DFT results

Formula  System  Theory  Perpendicular kinetic energy E⊥ of AsCl at 201.25 fs [eV]  Perpendicular kinetic energy E⊥ of AsCl at 277.16 fs [eV]
surface obtained by adding 1.5 Cl atoms per nm² to the bare (110) face of GaAs  recoil ejection of AsCl from the surface, kick along the outward normal to the group AsCl as a whole, which has 3 As-Ga bonds to the surface and whose As lies 1.99 Å below the highest atom, 1.35 nm² cell at 0 K, one trajectory after a recoil of 6.19 eV  r²SCAN molecular dynamics  0.32  0.21